DFT results

With optB86b-vdW, we obtain for SnS3 [P2_1/m, No. 11] a net magnetization of 0.00 μB/atom.
With HSE06, we obtain for TiTe7S8O32 [P1, No. 1] a net magnetization of 0.00 μB/atom.
With r2SCAN+rVV10, we obtain for LiZr5Te10 [P-1, No. 2] a net magnetization of 0.00 μB/atom.
Calculations on Ta3Ru4Cu [Pmmm] with r2SCAN yield a net magnetization of 0.00 μB/atom.
With r2SCAN, we obtain for VCo2B4 [Immm, No. 71] a net magnetization of 0.00 μB/atom.
With r2SCAN, we obtain for CaNi2Ge3 [I4/mmm, No. 139] a net magnetization of 0.00 μB/atom.
Calculations on SrCaAl2Si2N6 [P1, No. 1] with HSE06+D3 yield a net magnetization of 0.00 μB/atom.
With r2SCAN, we obtain for Ba3InN [P4/mbm, No. 127] a net magnetization of 0.00 μB/atom.
With rev-vdW-DF2, we obtain for LaCoSi [P4/nmm, No. 129] (remark: the magnetic order is undecided) a net magnetization of 0.00 μB/atom.
With r2SCAN+rVV10, we obtain for HgAs2O6 [P-31m, No. 162] a net magnetization of 0.00 μB/atom.
Calculations on HfGe [Fm-3m, No. 225] with r2SCAN yield a net magnetization of 0.00 μB/atom.
With r2SCAN+U, we obtain for LiWMoO3(PO4)2 [Cm, No. 8] a net magnetization of 0.00 μB/atom.
Calculations on L12 TiPd3 [Pm-3m, No. 221] with r2SCAN yield a net magnetization of 0.00 μB/atom.
With r2SCAN, we obtain for ScNbNi6 [P6_3/mmc, No. 194] a net magnetization of 0.00 μB/atom.
Calculations on yttrium indium oxide [Ibca, No. 73] with HSE06 yield a net magnetization of 0.00 μB/atom.
Calculations on Y3Ni3Cu [Cmcm, No. 63] with r2SCAN yield a net magnetization of 0.00 μB/atom.